compound; system; method; remark; core-level C 1s binding-energy shift (relative to C bonded to 2 H, C and Si in gaseous Si(nPr)Cl3) [eV]
dehydrated amorphous SiO2 with strained, exposed Si sites and 1.4 free OH/nm²; "C atom (in C3H7Cl2Si; bonded to 2 H, C and Si) of reacted Si(nPr)Cl3 (split into C3H7Cl2Si (on O) and Cl (on Si)), coverage = 0.69/nm2"; PBEsol ΔSCF on r2SCAN+rVV10 geometries; "not checked against measurements; one small patch, and a learned potential made the glass; the surface is metastable, as it has a lower form; other products may be lower"; -0.53